{"compound": "rhombohedral Ba₂SrW₂O₉", "space_group": "R3̄m", "method": "WC", "remark": "doubtful: it includes the strain energy of another functional's geometry", "energy relative to the composition-weighted average of Ba₃W₂O₉ and Sr₃W₂O₉ in their R3̄m forms [meV/atom]": -5.593}